Sr-Ca-Au compound SrCa3Au4 in P4/mmm
functional: HSE06 hybrid DFT
mean density of states in a window of roughly ±0.4 eV centred on EF: 0.547 states/eV per atom

zinc vanadium oxide (ZnVO3) in Cmcm
functional: GGA-PBEsol
formation enthalpy: -2.03 eV per atom

Cs2SrSn2Se4 in C2/m, neutral Se vacancy (7-fold site), 27-atom cell, from the pure elements
functional: PET-OMat-S+D3(BJ) (machine-learned potential)
energy of formation: 2.61 eV

uranium copper silicide (UCu2Si2) in P4/nmm
functional: GGA-PBEsol
cell parameter a: 3.997 angstrom
c lattice constant: 9.513 angstrom
mass density: 9.206 g/cm^3
average distance from each atom to its closest neighbor: 2.457 angstrom
mean bond length at the U site for 16-fold coordination: 3.077 angstrom

famatinite-type Cu3SbSe4, Li incorporated on the Cu sublattice (Li_Cu) (site 1 of 2), substitution level 1/12
functional: DFT-LDA
mean density of states in a window of roughly ±0.4 eV centred on EF: 0.360 states/eV per atom

barium strontium indium oxide (BaSr2InO) in P4/mmm, neutral Sr-site vacancy (V_Sr), 30-atom cell, μi = μi(pure element)
functional: MACE-MPA-0 (machine-learned potential)
energy of formation: 1.09 eV

hafnium gallium nitride (Hf3GaN2) in P6_3/mmc, C incorporated on the N sublattice (C_N), substitution level 1/16
functional: r2SCAN meta-GGA
cell parameter a: 3.191 angstrom
c lattice constant: 19.23 angstrom
average of the 6 shortest interatomic distances from the doping site: 2.251 angstrom
atomic volume change ΔΩ/Ω0: 0.346 %

(11-20) In3Al2N4As surface in R3m, 5.3 Å thick
functional: GGA-PBEsol
E_surf: 1.13 J/m^2

Ru-Co-Cu-Al compound RuCoCuAl in F-43m, (110) surface plane, 6.1 Å thick
functional: HSE06 hybrid DFT
remark: doubtful: the cell's symmetry or starting geometry may have kept it from a lower structure
mean density of states in a window of roughly ±0.2 eV centred on EF: 0.239 states/eV per atom
spin polarization P close to the Fermi level: 10.06 %
maximum site-projected spin moment: 1.960 Bohr magnetons

CoCu4Al5 in C2/m, (010) surface, 8.0 Å film
functional: r2SCAN meta-GGA
average distance from each atom to its closest neighbor: 2.425 angstrom
z_max − z_min of the slab's atomic positions: 6.197 angstrom
closest atom–atom distance: 2.351 angstrom

silver tin chromium selenide (AgSnCrSe3) in Cmcm, (010) surface plane, 7.2 Å thick
functional: GGA-PBEsol
E_surf: 0.28 J/m^2

Ti-Fe-Pd compound Ti3Fe2Pd, (110) slab, slab thickness of about 8 Å, indexed in the ordered cell, Fe atoms nearest the surface replaced with Mn
functional: AM05
mean density of states in a window of roughly ±0.2 eV centred on EF: 0.970 states/eV per atom